Simulation summary

According to r2SCAN, a neutral vacant Pt site (VPt) (9-fold site) in Pt3Sn2 in #63 (30-atom cell) has a density of states within about 0.4 eV of the Fermi level of 0.364 states/eV per atom. At the HSE06 level, substitutional Hf on the Sc site (HfSc) in ScCu5Sn2 in #123 (1 in 4) shows a density of states within about 0.4 eV of the Fermi level of 0.246 states/eV per atom. At the PBEsol level, a neutral vacant Pd site (VPd) (site 5 of 5) in ZrPd14Au in #123 (32-atom cell) shows a density of states within about 0.4 eV of the Fermi level of 1.204 states/eV per atom. At the r2SCAN level, a neutral Cu antisite on the Ag site (CuAg) (site 1 of 3) in Ag3CuIn8 in #89 (24-atom cell) shows a density of states within about 0.4 eV of the Fermi level of 0.363 states/eV per atom. According to r2SCAN, a neutral O interstitial in Pt2BiSb in P-6m2 (32-atom cell) has a density of states within about 0.4 eV of the Fermi level of 0.465 states/eV per atom. According to r2SCAN, BaLaAu4 in #119 has a density of states within about 0.4 eV of the Fermi level of 0.497 states/eV per atom. At the PBEsol level, a neutral Ni vacancy in MoNiB2 in P21/m (32-atom cell) shows a density of states within about 0.4 eV of the Fermi level of 0.314 states/eV per atom. At the r2SCAN level, Zr3Pd2Zn7 in #12 shows a density of states within about 0.4 eV of the Fermi level of 0.794 states/eV per atom. According to r2SCAN, substitutional Hf on the W site (HfW) (6-fold site) in Zr3W3Al2C4 in #164 (1 in 12) has a density of states within about 0.4 eV of the Fermi level of 0.334 states/eV per atom. At the PBEsol level, Sn substituting for Al (site 1 of 2) in MgZr12Al3 in P4/mmm (1 in 6) shows a density of states within about 0.4 eV of the Fermi level of 0.933 states/eV per atom. According to HISS, substitutional Pb on the Ta site (PbTa) in Ta2NbB6 in #162 (1 in 6) has a density of states within about 0.4 eV of the Fermi level of 0.268 states/eV per atom. At the optB88-vdW level, neutral interstitial Y (Y_i) in CaYPd6 in #187 (24-atom cell) shows a density of states within about 0.4 eV of the Fermi level of 0.366 states/eV per atom. According to mTASK, Pt2In3 in #12 has a density of states within about 0.4 eV of the Fermi level of 0.198 states/eV per atom. According to r2SCAN, a neutral vacant Ba site (VBa) in BaFeRhP2 in #119 (25-atom cell) has a density of states within about 0.4 eV of the Fermi level of 0.353 states/eV per atom. According to LDA, La3Pt9ZnB2 in #164 has a density of states within about 0.4 eV of the Fermi level of 0.244 states/eV per atom. According to HSE12s, Co substituting for Mn in MnRu2Sb in Fm-3m (1 in 8) has a density of states within about 0.4 eV of the Fermi level of 0.313 states/eV per atom, a spin polarisation near the Fermi level of 44.06 %, a net spin moment of the cell of 32.86 μB and a largest spin moment on one atom of 4.335 μB. According to r2SCAN-L, YCu3Al2 in #191 has a density of states within about 0.4 eV of the Fermi level of 0.454 states/eV per atom. At the LDA level, substitutional B on the N site (BN) (site 2 of 4) in NbW4CN4 in #156 (1 in 16) shows a density of states within about 0.4 eV of the Fermi level of 0.364 states/eV per atom. According to HSE06, a neutral B interstitial in La2GaSb4 in P-4m2 (28-atom cell) has a density of states within about 0.4 eV of the Fermi level of 0.283 states/eV per atom. At the r2SCAN level, MgFeRh4Al2 in #123 shows a density of states within about 0.4 eV of the Fermi level of 0.207 states/eV per atom, a spin polarisation near the Fermi level of 5.14 % and a largest spin moment on one atom of 3.428 μB. According to SOGGA11, La2Ti3MnB4 in C222 has a density of states within about 0.4 eV of the Fermi level of 0.878 states/eV per atom. According to HSE06+D3(BJ), substitutional Zr on the Ti site (ZrTi) (site 1 of 2) in HfTi4Se8Te2 in #164 (1 in 12) has a density of states within about 0.4 eV of the Fermi level of 0.222 states/eV per atom. At the optB88-vdW level, Ba4BiSe2 in #141 shows a density of states within about 0.4 eV of the Fermi level of 0.674 states/eV per atom. According to optPBE-vdW, neutral O in an interstitial position (O_i) in Zr5Cu3 in #123 (32-atom cell) has a density of states within about 0.4 eV of the Fermi level of 0.856 states/eV per atom. At the r2SCAN level, SnPd7Te8 in #156 (close pair) shows a density of states within about 0.4 eV of the Fermi level of 0.518 states/eV per atom. According to HSE06, Bi substituting for Pt in PtTe2 in P-3m1 (1 in 9) (remark: doubtful) has a density of states within about 0.4 eV of the Fermi level of 0.304 states/eV per atom. At the TM level, a neutral Ag antisite on the Y site (AgY) (site 2 of 2) in Y3AgGa12 in #123 (32-atom cell) shows a density of states within about 0.4 eV of the Fermi level of 0.370 states/eV per atom. According to SOGGA, Rh4Cu5 in I4/mmm has a density of states within about 0.4 eV of the Fermi level of 1.118 states/eV per atom. At the r2SCAN level, a neutral vacant Zr site (VZr) (site 2 of 2) in Zr2TiRuN4 in #11 (32-atom cell) shows a density of states within about 0.4 eV of the Fermi level of 0.246 states/eV per atom. According to r2SCAN, substitutional Cd on the Ga site (CdGa) in Ag6ZnGa in #123 (1 in 4) has a density of states within about 0.4 eV of the Fermi level of 0.281 states/eV per atom. According to HSE12s, substitutional Ag on the Ti site (AgTi) in D022 titanium trialuminide in #139 (1 in 16) has a density of states within about 0.4 eV of the Fermi level of 0.338 states/eV per atom. At the TASK level, Ca3RhZn3 in #2 shows a density of states within about 0.4 eV of the Fermi level of 0.508 states/eV per atom.